compound; symmetry; theory; remark; formation energy per atom [eV per atom]
TiW2Te6; No. 187; PET-OMat-S (machine-learned potential); doubtful: it includes the strain energy of another functional's geometry; -0.24